First-principles data

Calculations on a single Ge vacancy in the near-interface region of Al2O3 on (001)-oriented Ge (0.6 Å into the Ge from interface 1, the upper (001) face of Ge against Al2O3, at a site bonded to 2 Ge + 2 O) with DFT-HSE06 (remark: one site in one model; includes a wider rearrangement of the stack; the carrier is trapped on other atoms nearby; its rebonding leaves an atom further out short of a bond; not converged with the cell's size; this method missed its lab check; includes rebonding) yield an ε_vert(-1→-2) − E_V(Ge) of 0.50 eV, an E_relax after vertical transition (-1 → -2) of 0.17 eV and a total mass-weighted displacement, -1/-2 of 26.7 amu^½ Å. Calculations on a Ge vacancy near the interface of SiO2 on Ge(001) (0.8 Å into the Ge from interface 1, at a site bonded to 2 Ge + 2 O) with DFT-HSE06 (remark: one site in one model; includes a wider rearrangement of the stack; the carrier is trapped on other atoms nearby; not converged with the cell's size; this method missed its lab check; includes rebonding) yield an ε_vert(-1→0) − E_V(Ge) of -0.16 eV, an E_relax after vertical transition (-1 → 0) of 0.46 eV and a total mass-weighted displacement, 0/-1 of 21.2 amu^½ Å. Calculations on a single Ge vacancy in the near-interface region of HfO2 on (001)-oriented Ge (in Ge, d = 4.7 Å from interface 1 (top Ge(001) face/HfO2), site CN = 4 (Ge)) with DFT-HSE06 (remark: one site in one model; one charge is only metastable; not converged with the cell's size; this method missed its lab check) yield an ε_vert(-3→-4) − E_V(Ge) of 1.19 eV, an E_relax after vertical transition (-3 → -4) of 0.16 eV, an ε_vert(-4→-3) − E_V(Ge) of 0.89 eV, an E_relax after vertical transition (-4 → -3) of 0.14 eV and a total mass-weighted displacement, -3/-4 of 2.9 amu^½ Å. Calculations on an O vacancy near the interface of GeO2 on Ge(111) (2.3 Å into the amorphous GeO2 from interface 1, at a site bonded to 2 Ge) with DFT-HSE06 (remark: one site in one model; one charge is only metastable; this method missed its lab check; includes rebonding) yield an ε_vert(+1→0) − E_V(Ge) of 0.21 eV, an E_relax after vertical transition (+1 → 0) of 1.12 eV and a total mass-weighted displacement, +1/0 of 15.2 amu^½ Å.